elementary step HCpEt* → CpEt* + H* on the (10-11) surface of ruthenium, EtCpH: 1-ethylcyclopentadiene by optB88-vdW//rev-vdW-DF2 (remark: the same calculation in rev-vdW-DF2 missed its lab check) -> activation barrier from the adsorbed reactant 0.19 eV, energy of the transition state relative to the gas-phase reactant -2.46 eV
dissociation of adsorbed MoBr4 into adsorbed MoBr3 and Br on Mo(321) by rev-vdW-DF2 (remark: this method missed its lab check; it probably has a faster way to split; further bonds break past the saddle) -> activation barrier from the adsorbed reactant 0.03 eV, energy of the transition state relative to the gas-phase reactant -6.55 eV